{"compound": "Co2HfSi", "space_group": "P63/mmc", "method": "r2SCAN", "magnetic moment [μB per atom]": 0.00}
{"compound": "tetragonal MgBeSi2P4", "space_group": "I-4, #82", "method": "LAK", "magnetic moment [μB per atom]": 0.00}
{"compound": "trigonal Ti2TaO2N", "space_group": "P3_121, #152", "method": "r2SCAN", "magnetic moment [μB per atom]": 0.00}
{"compound": "hexagonal TiO", "space_group": "P-62m, #189", "method": "r2SCAN+U", "magnetic moment [μB per atom]": 0.00}
{"compound": "SmTiO2N", "space_group": "Pc", "method": "r2SCAN", "remark": "4f moments left out", "magnetic moment [μB per atom]": 0.00}
{"compound": "monoclinic Ta2WS6", "space_group": "Cm, #8", "method": "r2SCAN", "magnetic moment [μB per atom]": 0.00}
{"compound": "CsK5Mg6F18", "space_group": "P4/mmm", "method": "r2SCAN+rVV10", "magnetic moment [μB per atom]": 0.00}
{"compound": "Ta2FeCo5Be2", "space_group": "P4/mbm", "method": "r2SCAN", "magnetic moment [μB per atom]": 0.63}
{"compound": "hexagonal La3Mg3Ni2Zn", "space_group": "P-62m, #189", "method": "PBEsol", "magnetic moment [μB per atom]": 0.00}
{"compound": "LiPt2Cu3", "space_group": "Pmmm", "method": "r2SCAN", "magnetic moment [μB per atom]": 0.00}
{"compound": "monoclinic YMnFeO4", "space_group": "P2_1/c, #14", "method": "r2SCAN", "magnetic moment [μB per atom]": 0.00}
{"compound": "rhombohedral Pb2O3", "space_group": "R-3, #148", "method": "HSE06", "magnetic moment [μB per atom]": 0.00}
{"compound": "monoclinic Hf3TeO8", "space_group": "P2_1/c, #14", "method": "r2SCAN", "magnetic moment [μB per atom]": 0.00}
{"compound": "tetragonal Mg9Zn10SnTe20", "space_group": "I-4, #82", "method": "r2SCAN", "magnetic moment [μB per atom]": 0.00}
{"compound": "orthorhombic Ni2SiP", "space_group": "Pbcm, #57", "method": "r2SCAN", "magnetic moment [μB per atom]": 0.00}
{"compound": "triclinic In8ZrRu(BO3)10", "space_group": "P1, #1", "method": "r2SCAN", "magnetic moment [μB per atom]": 0.00}